DFT results

At the PBEsol + Landauer transport level, the Σ17 (410)[001] symmetric tilt grain boundary in rock-salt TaC (remark: the same calculation in r2SCAN missed its lab check on pure metals' clean boundaries) shows an areal resistance of 3.80 fΩ m², a R̄ of 79.0 % and a Landauer G/A of 0.2080 ×10¹⁵ S/m².

According to r2SCAN + Landauer transport, Ti substituting for Si at the asymmetric 82° grain boundary (-1 3 -2)/(-1 0 1) in C54 TiSi2 (lowest arrangement found, 9.93 antisite atoms per nm², with a the shortest axis and c the longest) (remark: this method missed its lab check on pure metals' clean boundaries; a lower structure may exist; may depend on the cell's size) has an areal resistance of 3.36 fΩ m², a mean electron reflection probability for incidence from the (-1 3 -2) grain of 67.8 %, a mean electron reflection probability for incidence from the (-1 0 1) grain of 68.6 % and a Landauer G/A of 0.2028 ×10¹⁵ S/m².

At the PBEsol + Landauer transport level, the Rh-Rh contact between fcc (111) faces with interfacial N at 3.6 at/nm² (stacking from bottom to top, close-packed rows parallel, leads aligned) (remark: the same calculation in r2SCAN missed its lab check on sharp joins of pure metals; an idealized interface) shows an areal resistance of 0.189 fΩ m², a R̄ of 29.0 % and a Landauer G/A of 1.537 ×10¹⁵ S/m².

According to LAK + Landauer transport, the Σ3 (110)/(114)[1-10] asymmetric tilt grain boundary in bcc Ta (remark: the same calculation in r2SCAN missed its lab check; may depend on the cell's size) has an areal resistance of 1.39 fΩ m², a mean electron reflection probability for incidence from the (110) grain of 69.3 %, a mean electron reflection probability for incidence from the (114) grain of 69.9 % and a Landauer G/A of 0.5013 ×10¹⁵ S/m².